{"compound": "BaCa2Au3 intermetallic", "space_group": "#65", "method": "DFT-r2SCAN", "average QTAIM atomic volume of Ba [Å³]": 25.3, "average QTAIM atomic volume of Ca [Å³]": 14.4, "average QTAIM atomic volume of Au [Å³]": 34.2}